Calculated properties

TASK predicts that a V<sub>O</sub><sup>×</sup> center (next to 1 Fe) in ScBiFe<sub>2</sub>O<sub>6</sub> (No. 38) (30-site supercell) (remark: not the ground state) has a total spin moment m<sub>s</sub> of the cell of 28 Bohr magnetons and a highest spin magnetic moment among all atomic sites of 4.134 Bohr magnetons.